Computed values

With hybrid DFT (HSE06), we obtain for tetragonal RbKCa2P2 (rubidium potassium calcium phosphide) (space group P4mm, No. 99) a theoretical Eg^dir of 2.558 eV and a directional harmonic mean hole mass ⟨1/mh*⟩⁻¹ of 1.119 m₀.